Formula; Symmetry; Functional; Result
MgK2GeS4; Fddd; r²SCAN+rVV10; "shear modulus of elasticity 9 GPa; modulus of elasticity 23 GPa"
NbS2Br2; C2/m; DFT (r2SCAN); "volumetric mass density 4.06 g/cm3; E_compound − E_competing phases -38 meV/atom; cohesive energy Ec 4.01 eV atom⁻¹"
AgGePH3Br3; Cc; hybrid DFT (HSE06); average volume per atom 25.8 Å³/atom
In2KCsF6; Cm; r²SCAN+rVV10; "single-particle level of the hole polaron measured from the VBM 2.63 eV; self-trapping energy EST of a hole 1.23 eV"